Calculated properties

When a neutral In vacancy in In6 Se7 (No. 11) (in the indium-rich limit) is calculated with r²SCAN+rVV10, the E_f is 0.74 eV.